nickel antimonide Ni5Sb2 [#12], crystal structure from r²SCAN, cell edges b, c, a in order of increasing length / r²SCAN / constant-mean-free-path ρλ (harmonic mean over the three principal axes): 10.0 ×10⁻¹⁶ Ω m²
gas-phase dissociative electron attachment e⁻ + Ti(C5Me5)(OMe)2 → Ti(C5Me5)(OMe)⁻ + OCH3 / B2GP-PLYP-D3(BJ)//ωB97X-D3(BJ) (remark: not checked against measurements; a ground state's spin is unsure; spin-contaminated; an electronic state is unsure) / 0 K thermochemical threshold energy: 4.66 eV